First-principles data

rev-vdW-DF2//r2SCAN+rVV10 predicts that (cyclopentadienyl)tris(dimethylamido)hafnium adsorbed on a full inhibitor layer of (dimethylamino)trimethylsilane (bound by SiMe3(NMe2) + H* → SiC3H9* + C2H7N; 2.5 per nm²) on amorphous HfO2 with 6.7×10¹⁴ OH/cm² (1.19 nm² cell) (remark: not checked against measurements; one patch of a glass that a learned potential made) has an energy change on adsorption of the intact molecule (negative if bound) of -0.72 eV.

HSE06 predicts that an interstitial carbon atom complexed with a germanium substitutional (C_i–Ge_Si) in diamond cubic Si (Fd-3m) (charge +1, spin 1/2, about Cs symmetry, nucleus: C with 3 Si at 1.77 to 1.85 Å, part of the defect and with the most spin) (remark: sensitive to the k-mesh) has an atomic spin population (Voronoi partitioning) of 0.566 electrons, a N_s↑ − N_s↓ in the atom's PAW sphere of 0.018 electrons and a spin-up minus spin-down p occupation in the atom's PAW sphere of 0.286 electrons.

HSE06 predicts that an N vacancy near the interface of SiO2 on Si3N4 (3.6 Å into the amorphous Si3N4 from interface 2, at a site bonded to 3 Si) (remark: one site in one model; this method missed its lab check) has an effective U for charge state -1 of 0.87 eV.

PBEsol ΔSCF on r2SCAN geometries gives a W atom (bonded to 1 Si at 2.36 Å and 10 W at 2.66 to 3.26 Å; in the electrode's outer plane) in a stack of W(110)–amorphous SiO2–W(110) junction with O added at an areal density of 1.8 nm⁻² (remark: atoms' shifts narrowly missed their lab check; one small model of the interface; the stack has a lower, rebuilt form) a W 4f7/2 BE (vs. E_F, calibrated to one measured line) of 30.69 eV, a W 4f binding energy shift relative to the average peak position in the electrode interior of -0.46 eV, a tungsten 4f binding energy shift excluding final-state screening, measured from the average line inside the electrode of -0.44 eV and a final-state (screening) contribution to the W 4f binding-energy shift, referenced to the electrode-interior average of -0.02 eV.

HSE06 on r2SCAN geometries gives a Ga atom (bonded to 4 O; to 5 O without the defect; 3.80 Å from the defect) at interstitial H (charge -1; as H on metal; nearest metals Ga at 1.5 Å, Ga at 2.9 Å, Ga at 2.9 Å, Ga at 3.0 Å and Ga at 3.3 Å) in amorphous Ga2O3 (remark: such values missed their lab check; a learned potential made the glass; usually not the lowest form at this charge) a ⁷¹Ga C_Q of 10.6 MHz.

rev-vdW-DF2 predicts that CH2CC adsorbed on CoSi(100) exposing both Co and Si atoms (remark: this method missed its lab check) has a formation energy ΔE_f with respect to gaseous CH4 and H2 of 4.28 eV.

r2SCAN+rVV10 predicts that monoclinic (P21/c) ZrO2 with Gd on 6.25% of the cation sites and compensating vacancies on 1.56% of the O sites (clamped to the polar phase's (111) plane at +2% biaxial strain, in its own lowest orientation, one quasi-random Zr30Gd2O63 cell) (remark: not checked against measurements) has a shortest pseudocubic lattice parameter of 5.016 angstrom, an intermediate pseudocubic lattice parameter of 5.154 angstrom and a largest of the three pseudocubic cell lengths of 5.353 angstrom.

r2SCAN+rVV10//rev-vdW-DF2 predicts that solid Mg(C8H21N2Si)2 (C8H21N2Si has SMILES CN(C)CCC[N-][Si](C)(C)C) (molecular crystal, space group P-1, 4 formula units per primitive cell) (remark: the same calculation in rev-vdW-DF2 missed its lab check on differences between like compounds) has a ΔE_sub (static, no vibrations) of 127.8 kJ mol⁻¹ and a ΔH_sub(298 K) estimated as ΔE_static − 2RT of 122.8 kJ mol⁻¹.

HSE06 on r2SCAN geometries predicts that an H atom (of a hydroxyl; nearest O at 0.979 and 1.81 Å; its O has Zn at 1.93 Å (which has 4 O), In at 2.13 Å (6 O), Zn at 2.17 Å (5 O)) at interstitial H (charge +1; as a hydroxyl; nearest metals Zn at 2.2 Å, Zn at 2.4 Å, In at 2.5 Å, Ga at 2.7 Å and Ga at 2.8 Å) in amorphous InGaZnO4 (remark: such values missed their lab check, which had only other elements; a learned potential made the glass) has a ²H QCC (C_Q) of 0.252 MHz and a quadrupole asymmetry parameter η of 0.05.

r2SCAN+rVV10 gives wurtzite GaN doped with 16.7% Y on the cation sites ((0001) film at +1% biaxial strain, one quasi-random Ga40Y8N48 cell) an average Bader charge of Ga of 1.63 e, an average Bader charge of Y of 2.00 e and an average Bader charge of N of -1.70 e.

optB88-vdW//r2SCAN+rVV10 predicts that an inhibitor layer of chlorotrimethylsilane (bound by SiMe3Cl → SiC3H8Cl* + ½ H2) on clean (0001) surface of ruthenium (1.57 nm² cell) (remark: r2SCAN+rVV10 missed its lab check on layers' densities and losses; a denser layer of further products may form; a molecule has in effect broken; another form might fill its gaps) has a coverage at saturation, defined by site exhaustion or by further molecules gaining over 0.7 eV less than the first of 1.9 molecules per nm².

HSE06 predicts that ZrO2 with the monoclinic P21/c structure and 12.5% cationic substitution by Si (stress-free, one quasi-random Zr28Si4O64 cell) (remark: not checked against measurements; the monoclinic phase is strongly distorted; a more distorted form of the stress-free monoclinic phase is lower) has an ε_∞ (mean) of 4.37.

HSE06-D3(BJ)//r2SCAN+rVV10 gives the reaction MoCl5 → MoCl4* + Cl* at a full inhibitor layer of butanethiol (bound by BuSH + OH* → C4H9S* + H2O; 4.1 per nm²) on amorphous WO3 with 4.1 OH per nm² (a model of tungsten's native oxide) (1.46 nm² cell) (remark: not checked against measurements; one patch of a glass that a learned potential made) a ΔE_rxn (separated reactants → adsorbed products) of -1.28 eV.

scalar-relativistic r2SCAN gives a free pair of neutral nitrogen and rhenium atoms (lowest electronic state found, spin-unrestricted) an excess of α over β electrons at an interatomic distance of 0.5 Å of 0.00, an excess of α over β electrons at an interatomic distance of 0.6 Å of 0.00, an excess of α over β electrons at an interatomic distance of 0.7 Å of 0.00, an excess of α over β electrons at an interatomic distance of 0.8 Å of 0.00, an excess of α over β electrons at an interatomic distance of 0.9 Å of 2 and an excess of α over β electrons at an interatomic distance of 1 Å of 2.

rev-vdW-DF2 predicts that CH3CH2C(C)(O)CHCHC(ads) on Rh(211) (remark: this method missed its lab check) has a ΔE_f (vs. CH4(g), H2O(g), H2(g)) of 6.01 eV.

r2SCAN predicts that Cu substituting for Si at the (112)[1-10] symmetric tilt grain boundary in C11b WSi2 (most stable site, one solute atom per 0.82 nm²) has a shortest Cu-Si distance from the solute of 2.15 angstrom, a shortest Cu-W distance from the solute of 2.54 angstrom, a net Bader charge of the Cu solute of -0.44 e and a Voronoi polyhedral volume of the Cu solute atom of 13.5 Å^3.